First-principles data

Crystal & Case & Theory & Remark & Mo 3d5/2 core-level binding energy relative to E$_F$ (calibrated against one experimental peak) [eV] & E$_B$(Mo 3d5/2) − E$_B$(substrate Mo 3d5/2) [eV] & Mo 3d5/2 initial-state shift vs. the substrate line [eV] & Final-state (screening) contribution to the Mo 3d5/2 binding energy shift from the substrate line [eV] \\
\hline
bare Mo(110) & surface Mo atom (bonded to 10 Mo, and to Si of the adsorbate; level with the adsorbate-free surface's top heavy atom) beside intact adsorbed SiCl2, coverage 0.89 per nm² & r2SCAN ΔSCF on r2SCAN+rVV10 geometries & its lab check passed, but had no case like this; at best metastable, as a reacted form is lower & 227.62 & -0.28 & -0.21 & -0.07 \\